Task: estimate the DFT (LDA) result for Sb substituting for Te (site 2 of 4) in Hf4ZrSe6Te4 in P3m1 (1 in 12).
Answer: average DOS within approximately ±0.4 eV of the Fermi level 0.254 states/eV per atom